Simulation summary

monoclinic Ge2VO6(11-1) surface [No. 15] / r2SCAN meta-GGA / E_surf 0.77 J/m²
triclinic IrP3O9 [No. 2] / r2SCAN meta-GGA / shear elastic modulus 30 GPa / Young's modulus 64 GPa